Computed values

formula  symmetry  functional  energy relative to the I4/m order [meV/atom]
tetragonal K₂NaLaF₆  P4/mcc, tetragonal  PBEsol  53.29
ScPb$_{2}$TaO$_{6}$  P4/mcc, no. 124  PBEsol  23.45